Calculated properties

- the product complex of the gas-phase protolysis Rh(C2H4)2(acac) + HBr → Rh(C2H4)2Br + Hacac, singlet; Hacac: acetylacetone (enol), acac: acetylacetonate: ωB97X-D3(BJ) d(H–O) for the bond formed by the reaction 1.00 Å, MBO of the H–O bond that forms in the reaction 0.90
- transition state of the gas-phase protolysis Cu(dmap)2 + (CH3)2NNH2 → Cu(CH3N(CH3)NH)(dmap) + Hdmap, doublet path; Hdmap: 1-dimethylamino-2-propanol, dmap: 1-dimethylamino-2-propoxide: ωB97X-D3(BJ) r(H–O) for the bond being formed 1.30 Å, Mayer bond order of the forming H-O bond 0.44
- activated complex in the gas-phase protolytic reaction between Ta(CH3O)5 and HCl that yields Ta(CH3O)4Cl and CH3OH, singlet PES: ωB97X-D3(BJ) r(H–O) for the bond being formed 1.19 Å, Mayer bond order of the forming H-O bond 0.43